| Compound | Space group | Case | Method | Remark | Result |
|---|---|---|---|---|---|
| BaCrNiAs2 | I-4m2 | +3.6% biaxial strain in the (100) plane, other dimensions held | PET-OMat-S (machine-learned potential) | - | lowest zone-centre optic mode frequency (negative when imaginary) 64.52 cm-1 |
| ordered Ga0.25Al0.75As0.25Sb0.75 | No. 38 | P = 4 GPa | DFT (r2SCAN) | without LO-TO splitting | highest-frequency Γ mode without LO–TO splitting 375 cm-1 |
| HgCaC4N4S4 | No. 82 | - | DD-r²SCANH | - | calculated energy gap 4.6 eV |
| ordered Hf0.25Zr0.5Ti0.25O2 | No. 111 | biaxial ε∥ = +0.5%, (100) plane | GW (G₀W₀@r²SCAN) | - | calculated smallest valence-to-conduction band gap at the same k-point 5.365 eV |
| TaMoGa | No. 107 | - | DFT (PBEsol) | - | θD from elastic constants 384.7 K |
| V2PdN | No. 166 | - | PET-OMat-S (machine-learned potential) | - | average volume per atom 12 Å3/atom |
| V3Cr2W7 | No. 71 | biaxial ε∥ = +2.4%, (100) plane | DFT (r2SCAN) | - | distance from chromium to the furthest atom in its first coordination sphere 2.704 Å; strain perpendicular to the (100) plane -2.258 % |
| Ga3AlP2Bi2 | R3m | - | PET-OMat-S (machine-learned potential) | - | Hill shear modulus 23.09 GPa; Young's modulus E in the Hill approximation 59.68 GPa; elastic stiffness constant C11 75.62 GPa; elastic stiffness constant C12 30.26 GPa; elastic stiffness constant C13 32.32 GPa; elastic stiffness constant C33 92.24 GPa |